Calculated properties

Compound; Symmetry; Case; Functional; Result
Ag₂TaNbO₆; R3̄; -; SevenNet-0 (machine-learned potential); lowest optical phonon frequency at Γ (imaginary shown as negative) -127.2 1/cm
CsNaF₂; R3̄m; -; DFT-PBEsol; "lowest optical phonon frequency at Γ (imaginary shown as negative) 81.12 1/cm; relative permittivity ε_r (electronic contribution, averaged over directions) 2.329"
NaAs; P4/mmm; -; DFT-PBEsol; lowest optical phonon frequency at Γ (imaginary shown as negative) 136.6 1/cm
PbGeSSe; R3m; at the lattice parameters of PbSnSSe; PET-OMAD-S (machine-learned potential); lowest optical phonon frequency at Γ (imaginary shown as negative) -33.32 1/cm
hexagonal diamond Si; P63/mmc; +1% biaxial strain in the (10-10) plane; DFT (LDA); lowest optical phonon frequency at Γ (imaginary shown as negative) 103.4 1/cm
Cd₂ZnS₂Se; Imm2; -2.4% axial strain in the [010] direction; DFT-PBEsol; lowest optical phonon frequency at Γ (imaginary shown as negative) 51.79 1/cm
Hf₂NbVO₈; Cmm2; -; MACE-MPA-0 (machine-learned potential); lowest optical phonon frequency at Γ (imaginary shown as negative) 69.65 1/cm
lonsdaleite Ge; -; -; DFT-PBEsol; lowest optical phonon frequency at Γ (imaginary shown as negative) 45.26 1/cm